Computed values

* bare β-Si3N4 (10-10) surface, N atom (bonded to 2 C and Hf, and to Si of the surface; one of 2 alike) of intact adsorbed Hf(NMe2)4, coverage 0.76 per nm²: PBEsol ΔSCF on r2SCAN+rVV10 geometries (remark: its lab check passed, but had no case like this; at best metastable, as a reacted form is lower; a bond of the surface opens) core-level N 1s binding energy (from the vacuum level of the adsorbate-free surface, calibrated to one measured line) 406.11 eV, core-level N 1s binding-energy shift (relative to the substrate's own line) 2.45 eV
* bare W(110), N atom (bonded to 3 H, and to W of the surface) of intact adsorbed NH3, coverage 0.88 per nm²: RPBE ΔSCF on r2SCAN+rVV10 geometries (remark: its lab check passed, but had no case like this) core-level N 1s binding energy (from the Fermi level, calibrated to one measured line) 400.18 eV
* amorphous SiO2 with a surface fluorine density of 4.1 nm⁻², N atom (bonded to 2 H and C, and to Si of the surface; donating an H bond to O) of intact adsorbed (3-aminopropyl)triethoxysilane, coverage 0.69 per nm²: HSE06 ΔSCF on r2SCAN+rVV10 geometries (remark: its lab check passed, but had no case like this; one small patch, and a learned potential made the glass; the surface is metastable, as it has a lower form) core-level N 1s binding energy (from the vacuum level of the adsorbate-free surface, calibrated to one measured line) 406.32 eV
* clean monoclinic ZrO2(-111) surface, N atom (in C4H10N; bonded to 2 C, and to Zr of the surface) of reacted Ta(NtBu)(NEt2)3 (split into C12H29N3Ta (on O and Zr) and C4H10N (on Zr)), coverage 0.56 per nm²: PBEsol ΔSCF on r2SCAN+rVV10 geometries (remark: its lab check passed, but had no case like this; other products may be lower) core-level N 1s binding energy (from the vacuum level of the adsorbate-free surface, calibrated to one measured line) 402.31 eV
* TiN(111), with a full layer of NH in the places of the next N, surface N atom (bonded to 3 Ti, and to Si of the adsorbate; level with the adsorbate-free surface's top heavy atom) beside the adsorbed product of the step N-H* + SiH3(NiPr2) → N-SiH3* + HNiPr2, coverage 1.08 per nm²: PBEsol ΔSCF on r2SCAN+rVV10 geometries (remark: its lab check passed, but had no case like this; an idealized termination; the product may have lower forms) core-level N 1s binding energy (from the Fermi level, calibrated to one measured line) 396.64 eV, core-level N 1s binding-energy shift (relative to the substrate's own line) -0.80 eV
* a-Al2O3/a-In3GaZn2O8 stack, added N atom (bonded to 4 Al at 1.80 to 1.99 Å; 5.3 Å into the amorphous Al2O3 from the interface) at an O vacancy with added N (charge -1; 5.3 Å into the amorphous Al2O3 from the interface) in a stack: r2SCAN ΔSCF on HSE06 geometries (remark: atoms' shifts narrowly missed their lab check; one small model of the interface) core-level N 1s binding energy (on a scale that puts the mean O 1s line of the amorphous Al2O3 at 531 eV, calibrated to one measured line of each element) 394.96 eV
* amorphous SiO2 on amorphous InGaZnO4 (model 2), added N atom (bonded to 2 Si at 1.67 to 1.69 Å and 1 In at 2.13 Å; 1.7 Å into the amorphous SiO2 from the interface) at an O vacancy with added N (charge -1; 1.7 Å into the amorphous SiO2 from the interface) in a stack: r2SCAN ΔSCF on HSE06 geometries (remark: atoms' shifts narrowly missed their lab check; one small model of the interface) core-level N 1s binding energy (from the valence band maximum of amorphous InGaZnO4, calibrated to one measured line) 394.52 eV
* OH-terminated m-HfO2(-111) (terminal OH: 2.3 nm⁻², bridging OH: 2.3 nm⁻²), N atom (in C16H41HfN4; bonded to 2 C and Hf; one of 3 alike) of reacted Hf(NEt2)4 (turned into C16H41HfN4 (with H from the slab, on O)), coverage 0.57 per nm²: r2SCAN ΔSCF on r2SCAN+rVV10 geometries (remark: its lab check passed, but had no case like this; other products may be lower) core-level N 1s binding energy (from the vacuum level of the adsorbate-free surface, calibrated to one measured line) 401.98 eV
* Mo(110), with half a layer of O in threefold hollows (2×1), N atom (in C9H24N3Zr; bonded to 2 C and Zr, and to 2 Mo of the surface) of reacted Zr(NEtMe)4 (split into C9H24N3Zr (on Mo and O) and C3H8N (on Mo)), coverage 0.55 per nm²: r2SCAN ΔSCF on r2SCAN+rVV10 geometries (remark: its lab check passed, but had no case like this; other products may be lower) core-level N 1s binding energy (from the Fermi level, calibrated to one measured line) 398.49 eV
* AlN(10-10) (clean surface), surface N atom (bonded to 3 Al, and to C of the adsorbate; 0.1 Å above the adsorbate-free surface's top heavy atom) beside intact adsorbed Mo(CO)6, coverage 1.08 per nm²: PBEsol ΔSCF on r2SCAN+rVV10 geometries (remark: its lab check passed, but had no case like this; a bond of the surface opens) core-level N 1s binding energy (from the vacuum level of the adsorbate-free surface, calibrated to one measured line) 402.71 eV, core-level N 1s binding-energy shift (relative to the substrate's own line) 1.35 eV
* OH- and H-passivated Si(100)-2×1 (one of each per dimer, OH lining one side of the row and H the other), N atom (in C6H18N3Sn; bonded to 2 C and Sn; one of 3 alike) of the adsorbed product of the step O-H* + Sn(NMe2)4 → O-Sn(NMe2)3* + HNMe2, coverage 0.85 per nm²: PBEsol ΔSCF on r2SCAN+rVV10 geometries (remark: its lab check passed, but had no case like this; the surface is metastable, as it has a lower form; the product may have lower forms) core-level N 1s binding energy (from the vacuum level of the adsorbate-free surface, calibrated to one measured line) 403.37 eV
* clean (100) surface of germanium with p(2×2) ordering of buckled dimers, N atom (in C8H24N4Ta; bonded to 2 C and Ta; N-C 1.44 to 1.46 Å, N-Ta 2.00 Å; one of 3 alike) of reacted Ta(NMe2)5 (split into C8H24N4Ta (on Ge) and C2H6N (on Ge)), coverage 0.78 per nm²: PBEsol ΔSCF on r2SCAN+rVV10 geometries (remark: its lab check passed, but had no case like this; other products may be lower) core-level N 1s binding energy (from the vacuum level of the adsorbate-free surface, calibrated to one measured line) 403.17 eV